First-principles data

r2SCAN on r2SCAN+rVV10 geometries gives a Zn atom (in CH3Zn; bonded to C, and to 2 O of the surface) of the adsorbed product of the step O-H* + ZnMe2 → O-ZnMe* + CH4 on hydroxyl-covered wurtzite-type ZnO(0001) bearing 5.6 bridge-bonded OH groups per square nanometer (coverage 0.92 × 10¹⁴ cm⁻²) (remark: the slab has an unscreened polarization field; the product may have lower forms) a net Bader charge of the zinc atom in the ground state of 1.00 e, a Q$_{Bader}$ of Zn (final state, incl. core-hole charge) of 1.56 e and an adsorbate Bader electron gain in the core-hole state (overstates charge transfer) of 0.26.